Computed values

compound  symmetry  case  functional  remark  result
Al$_{4}$GaSb$_{5}$  No. 8  -  PET-OMat-S+D3(BJ) (machine-learned potential)  without LO-TO splitting  ω$_{max}$(Γ) 327 cm⁻¹
ScRbSe$_{2}$  No. 164  -  PBEsol on HSE06 bands+SOC  -  isotropically averaged hole mobility (T = 300 K) 38.81 cm²/(V s); basal-plane hole mobility at 300 K 54.19 cm²/(V s); mobility of holes in the c direction at 300 K 8.047 cm²/(V s)
Bi$_{2}$Se$_{5}$  No. 43  -  PET-OMat-S+D3(BJ) (machine-learned potential)  -  average volume per atom 33.2 Å³ per atom
RhAu  Fddd  -  DFT-HSE06  -  calculated VBM–CBM gap 0.00 eV
RbRaF6  Pm-3  -2% uniaxial strain along [001]  r2SCAN+SOC  -  average volume per atom 17.3 Å³ per atom
ordered In0.5Al0.25Ga0.25S  Cm, monoclinic  -  PBEsol+D3(BJ)  -  calculated VBM–CBM gap 1.02 eV
CsClF$_{6}$  No. 148  biaxial ε$_{∥}$ = +0.8%, (0001) plane  DFT-PBEsol  -  calculated VBM–CBM gap 3.50 eV
Ga2AsSb  R-3m  -  PET-OMAD-S (machine-learned potential)  -  VRH shear modulus G 22.49 GPa; VRH Young's modulus 60.51 GPa; elastic modulus C$_{11}$ 103.7 GPa; elastic modulus C$_{12}$ 45.96 GPa; elastic modulus C$_{13}$ 52.10 GPa; elastic modulus C$_{33}$ 81.44 GPa
IrV$_{2}$C  No. 160  -  DFT-HSE06  -  electronic DOS in a window of about ±0.2 eV centered on the Fermi energy 0.243 states/eV per atom; mean magnitude of the group velocity on the Fermi surface 5.052 10⁵ m/s
Ti3Pt  Pm-3n  +2% biaxial strain in the (111) plane  DFT-HSE06  -  electronic DOS in a window of about ±0.2 eV centered on the Fermi energy 0.802 states/eV per atom; strain energy 6.645 meV atom⁻¹; average in-plane normal stress (+ tensile, − compressive) 3.534 GPa
B$_{2}$NP  No. 156  -  DFT-PBEsol  -  formation energy -0.34 eV/atom
HgNaSb  No. 129  -  PET-OMat-S (machine-learned potential)  -  formation energy -0.17 eV/atom
Ag$_{2}$CaTe$_{2}$  No. 164  -  DFT-r2SCAN  -  average volume per atom 27.6 Å³ per atom
PtSrAs  No. 187  -  SCAN  -  average volume per atom 23.3 Å³ per atom
w-BN  -  biaxial ε$_{∥}$ = +0.5%, (11-20) plane  DFT-r2SCAN  -  out-of-plane strain ε$_{⊥}$ for the (11-20) orientation -0.100 %
GaPt$_{2}$Sc  No. 123  -  DFT-PBEsol  -  bulk modulus B$_{0}$ 170 GPa